In1 P1 (F-43m), ordered alloy with yttrium at a site fraction x = 1/8 on the indium sublattice, neutral In7YP8 cell of symmetry F-43m, in tension along [111], other stresses relaxed by r2SCAN -> distance between the In-P neighbours that the load stretches most (at 0% tensile strain) 2.585 Å, distance between the In-P neighbours that the load stretches most (at 1% tensile strain) 2.599 Å, distance between the In-P neighbours that the load stretches most (at 2.5% tensile strain) 2.622 Å, distance between the In-P neighbours that the load stretches most (at 5% tensile strain) 2.668 Å, distance between the In-P neighbours that the load stretches most (at 7.5% tensile strain) 2.723 Å, distance between the In-P neighbours that the load stretches most (at 10% tensile strain) 2.788 Å